{"formula": "alpha-Ta3P", "xc": "DFT (r2SCAN)", "shear modulus [GPa]": 97, "Young's modulus [GPa]": 254}